DFT results

Within r2SCAN meta-GGA, triclinic Sn<sub>5</sub>Pb<sub>3</sub>O<sub>12</sub> (space group P1) is found to have an average volume per atom of 14.8 A^3/atom.
Within PET-MAD-S 1.6 (machine-learned potential), trigonal dimolybdenum nitride (space group P-31m) (using the Ta<sub>2</sub>N cell parameters) is found to have a lowest Γ-point phonon frequency excluding acoustic modes (imaginary reported as negative) of 127.3 cm⁻¹.